DFT results

Formula	Space group	Theory	Bulk elastic modulus [GPa]
orthorhombic Ga5CuNiLa	Imm2	r2SCAN	94
monoclinic InTl3O3	P21/m	r²SCAN+rVV10	30
hexagonal AlGa3Se4	P63mc	r²SCAN+rVV10	32
trigonal Ga2Mn3TiC2	P3m1	r2SCAN	160
Ni3Cu2Zn4	C2/m	r2SCAN	159
cubic AlFeNb6	Pm-3	r2SCAN	170
Y3Ni8Ag	R3m	r2SCAN	135
orthorhombic AlBaH5	Pna21	r2SCAN	40
monoclinic Zn3Pt2Sr4	C2/m	r2SCAN	34
tetragonal In5CuSe4S4	P-42m	r²SCAN+rVV10	39
orthorhombic BiMgSr2P	Cmc21	r²SCAN+rVV10	40
rhombohedral Ni8Mg3Y	R3m	r2SCAN	135
monoclinic GaAu6Y	C2/m	r2SCAN	118
monoclinic TiP4O12	C2/c	r2SCAN	29
cubic Cu4RuNb	F-43m	r2SCAN	212
orthorhombic Au2Ag	Cmcm	r2SCAN	136
Ca3Mg7Zn4	C2/m	r2SCAN	39
orthorhombic IrRhSr2N2	Pmmm	r2SCAN	113
orthorhombic AlGa2Ir2NiZr3	Amm2	r2SCAN	169
orthorhombic TaZr3	Pmmn	r2SCAN	109
monoclinic SnZn2As3	Cc	r²SCAN+rVV10	65
Hg2Ge2As3P	C2	r²SCAN+rVV10	67
cubic MnY2Se4	Fd-3m	r²SCAN+rVV10	60
monoclinic Bi2O6C4	C2/m	r²SCAN+rVV10	48